DFT results

Crystal	Case	Method	Remark	Segregation energy from the film's middle (negative if favorable) [eV per Sc]
a free-standing (101) film of 6 cation layers cut from tetragonal (P42/nmc) HfO2	indexed on a 3.6 × 3.6 × 5.2 Å cell, bare, doped with 2 Sc for Hf and 1 O vacancy per 45 Å² cell, dopants in the outermost cation layer	r²SCAN on r²SCAN+rVV10 geometries	the same calculation in r2SCAN+rVV10 missed its lab check; includes the doped film's leaving its phase; includes the doped film's leaving its phase with the dopants in the middle	-0.391